Computed values

compound  symmetry  system  functional  remark  result
GaAl3P3As  Amm2  neutral Ga-on-As antisite, 32-atom cell  PBEsol  doubtful: the moment doesn't fit the electron count, so bands are partly filled on this k-mesh  total spin magnetic moment of the cell 1.148 μB; maximum site-projected spin moment 0.194 μB
Pt₂Ni₃(1 1 0) surface  I4/mmm  slab thickness = 5.7 Å  r²SCAN+rVV10  -  density of states within about 0.2 eV of the Fermi energy 1.038 states/eV per atom; near-EF spin polarization -56.92 %; maximum site-projected spin moment 1.062 μB
MnBiSe2I  C2/m  Si substituting for Bi, 25% Si  TASK  not the ground state; doubtful: the run may have ended in a false, metastable or unconverged electronic or spin state  calculated max. energy gap near EF 1.240 eV; calculated E_gap (HOMO-LUMO) 1.240 eV
Ti₂TaC₂N  P3̄m1  neutral carbon vacancy, vs. pure elements, 24 atoms/cell  OFR2  doubtful: it includes the strain energy of another functional's geometry  defect formation energy 1.25 eV
Au3Al2  R-3m  neutral Au interstitial, 35-atom cell  HSE06  -  density of states within about 0.4 eV of the Fermi energy 0.270 states/eV per atom
TaAu  -  film, in (101) orientation,, ~12 Å thick ({111} of the parent cubic lattice), outermost Ta replaced by Zr  GAM  -  density of states within about 0.2 eV of the Fermi energy 0.878 states/eV per atom
ZrSnSiGeO₈  I4̄m2  -  BLYP  -  calculated band gap 1.93 eV
Fe₅Al₈  I4̄3m  molybdenum replacing aluminum (12-fold site), 1-in-16 replacement  HSE06  doubtful: it includes the strain energy of another functional's geometry  energy of substitution 0.75 eV
Ag₂B₂TeSe₃  P1  -  evGW0@PBEsol  -  median optical excitation energy 5.200 eV
D03 Ta3W  Fm-3m  (110) surface, 9.2 Å film  HSE12  doubtful: it includes the strain energy of another functional's geometry  surface energy per unit area 2.91 J/m²
Ba₂GaAl  R3m  neutral gallium-on-aluminum antisite, vs. pure elements, 28 atoms/cell  HSE06  doubtful: it includes the strain energy of another functional's geometry  defect formation energy -0.34 eV
RuCu₄Au₄  I4/mmm  -  PBEsol  -  average volume per atom 14.3 A^3/atom
Ti₂SnN  P6₃/mmc  arsenic replacing tin, 1-in-8 replacement  PBEsol  doubtful  energy of substitution -0.18 eV
TiTaPt2AlCu3  Pmm2  -  PBEsol  doubtful: the cell and its end members may not have kept one structure  TiTaPt₂Al₄–TiTaPt₂Cu₄ mixing energy (Pmm2 endmembers as reference) 2.125 meV/atom
Sn₂GeSi(1 0 0) surface  Ama2  H-passivated thin film, t = 8.5 Å  HISS  -  calculated smallest valence-to-conduction band gap at the same k-point 1.786 eV
ZrSnS₄  Pmn2₁  2D sheet, thickness 1 layer  r²SCAN+rVV10  -  cleaving energy 0.26 J/m²